DFT results

Compound; Space group; Case; Method; Result
(100) AlAu₂Ba surface; Pnma; terminated by Au over Au and Ba; r²SCAN; surface energy per unit area 0.88 J/m2
(111) cubic magnesium germanide surface; -; terminated by Mg over Ge; r²SCAN; direction-averaged surface stress (tensile positive) 0.6 N/m
(001) Nb₃B₄ surface; Immm; terminated by Nb over B; r²SCAN; direction-averaged surface stress (tensile positive) 4.7 N/m
(103) GaInMg₂Ba surface; I4mm; terminated by Mg over In; r²SCAN; vacuum work function 3.34 eV